compound  system  functional  remark  ²⁹Si Fermi contact term [MHz]  A_dip(²⁹Si) (A∥ = A_iso + 2A_dip) [MHz]
Si  interstitial Pt (Pt_i), charge +1, spin 1/2, about C2h symmetry, nucleus: Si with 4 Si at 2.36 to 2.37 Å, 5.96 Å from the atom with the most spin, mean of 4 alike  r2SCAN on HSE06 geometries  probably depends on the cell's size; the isotropic part lacks core polarization  -3.74  -1.94